| compound | space group | case | theory | remark | result |
|---|---|---|---|---|---|
| ZrGaAl | Pnma | neutral Al antisite on the Zr site, simulation box of 24 atoms | DFT-r2SCAN | - | mean radial displacement of the defect's first coordination shell (positive outward) 0.001 Å; max. displacement of host atoms 0.101 Å |
| Ge | P-3m1 | V substituting for Ge, 1 in 36 | DFT-HSE06 | doubtful: it includes the strain energy of another functional's geometry | substitutional energy 1.64 eV |
| Sr$_2$As | I4/mmm | substitutional P impurity at the As site, 1 out of 10 | DFT-PBEsol | - | substitutional energy 0.22 eV |
| Mg3Y3Cu2Ga | P-62m | (10-10) surface, 12.9 Å film | r²SCAN+D3(BJ)-ATM | - | surface energy 1.42 J/m^2 |
| Ti4HF7 | P-43m | - | DFT-PBEsol | - | net magnetic moment μ 0.67 Bohr magnetons per atom |
| Ba$_3$RuFe$_2$O$_9$ | P$\bar{3}$m1 | - | DFT-PBEsol | - | DOS near E$_F$ (about ±0.4 eV) 0.441 states/eV per atom; spin polarization P close to the Fermi level 26.18 %; largest atomic spin magnetic moment 2.931 μB |
| RbInP | C2/m | (010) surface, 4.2 Å thick film | DFT-HSE06 | - | surface energy 0.41 J/m^2 |
| PtCu$_4$Ga | P$\bar{3}$m1 | - | MACE-MPA-0 (machine-learned potential) | - | V/N 13.1 Å³/atom |
| IrCu$_3$Al$_6$ | P3m1 | - | PET-OMAD-S (machine-learned potential) | - | bulk modulus K 117 GPa |
| SrCr$_2$As$_2$ | I4/mmm | neutral Cr antisite on the As site, simulation box of 25 atoms | DFT-PBEsol | not the ground state; doubtful | mean radial displacement of the defect's first coordination shell (positive outward) -0.194 Å; max. displacement of host atoms 0.482 Å |
| YIrAl$_4$Si$_2$ | P4/mmm | substitutional Zn impurity at the Al site, 1 out of 16 | r²SCAN+rVV10 | - | DOS near E$_F$ (about ±0.4 eV) 0.279 states/eV per atom |
| ZnVAlO$_4$ | Imma | neutral vanadium antisite on the Zn site, simulation box of 28 atoms | DFT-HSE06 | - | DOS near E$_F$ (about ±0.4 eV) 0.051 states/eV per atom; spin polarization P close to the Fermi level 100 %; total magnetic moment per cell 11 μB; largest atomic spin magnetic moment 1.874 μB |